r2SCAN predicts that Zn4PtRhSi2 [P-6m2] has a shear modulus μ of 60.3 GPa, a modulus of elasticity of 160 GPa, a Poisson's ratio of 0.32, a volumetric mass density of 8.68 g/cc, a bulk modulus (K) of 148 GPa and an elastic anisotropy index Aᵁ of 0.88.

r2SCAN predicts that CuRh3Y2Si4 [P-4m2] has a distance between the nearest rhodium and silicon atoms of 2.37 angstrom, a distance between the nearest copper and silicon atoms of 2.42 angstrom and a distance between the nearest yttrium and rhodium atoms of 3.11 angstrom.

r2SCAN+rVV10 predicts that MgY2Se4 [Fd-3m] has an electron effective mass of 0.41 mₑ.

HSE06 predicts that CoNiAgF6 [C2/c] has a calculated bandgap of 1.75 eV.

r2SCAN predicts that Au3Ag [I4/mmm] has a wavelength of the dip in reflectivity of 420 nm and a reflectance at the local minimum of the reflection spectrum of 40 %.

HSE06 gives C19H18O3 [P-1] a calculated bandgap of 4.03 eV.

r2SCAN shifted to the HSE06 gap gives TcK2O4 [C2/m] a RI (long-wavelength limit) of 1.80, an ε∞ of 3.24, an index of refraction at 589 nm of 1.84, a long-wavelength refractive-index anisotropy of 0.064, a birefringence at a wavelength of 589 nm of 0.078 and an absorption threshold for vertical transitions at α = 1 μm⁻¹ of 2.84 eV.

r2SCAN+rVV10 predicts that CsIClF [R3m] has a magnitude of the I quadrupole coupling constant of 3151 MHz, a highest NQR transition frequency for I of 945 MHz, an EFG Vzz (Cl) of 20.8 ×10²¹ V/m², an electric field gradient asymmetry η at the chlorine nucleus of 0.00, a magnitude of the Cl quadrupole coupling constant of 41.1 MHz and a highest NQR transition frequency for Cl of 20.6 MHz.

r2SCAN gives Pt4PdLa2Ge3 [P-4m2] a reflectivity at 450 nm of 42 %, a reflectivity at 550 nm of 50 %, a reflectivity at 633 nm of 51 % and a reflectivity at 650 nm of 52 %.

r2SCAN + SOC gives ZnV2O6 [C2/c] a magnitude of the valence-band spin splitting of 0.00 meV, a linear-in-k valence-band spin-splitting parameter of 0.00 eV Å, a conduction-electron spin splitting of 0.00 meV and a conduction-band spin-splitting coefficient α of 0.00 eV Å.

r2SCAN+rVV10 predicts that AuNaGeTe3 [P21/m] has an average Bader volume of Na of 11.0 Å^3, an average Bader volume of Au of 25.8 Å^3, an average Bader volume of Ge of 21.2 Å^3 and an average Bader volume of Te of 39.5 Å^3.

r2SCAN+U gives Fe2Li3Cl8 [C2/m] a Fe 3d PDOS per atom integrated over occupied states of 6.0, an occupied Fe 3d band centre relative to EF of -5.52 eV, a Cl 3p PDOS per atom integrated over occupied states of 5.6 and an occupied Cl 3p band centre relative to EF of -2.95 eV.

r2SCAN gives Sr4Mg3F14 [P-62m] a B/G of 2.14, a speed of longitudinal sound waves of 5.58 km s⁻¹, a S-wave velocity VS of 2.99 km s⁻¹, a Debye velocity of 3.34 km s⁻¹, a θD of 421 K and a minimum lattice thermal conductivity of 1.2 W/m·K.

r2SCAN gives Y2FeRh4B4 [Fmmm] a ΔHf of -0.68 eV/atom.

r2SCAN predicts that Co5TaSc2B2 [P4/mbm] has a ΔHf of -0.42 eV/atom.

HSE06 gives RaRh2O6 [P-31m] a calculated smallest direct gap of 1.50 eV.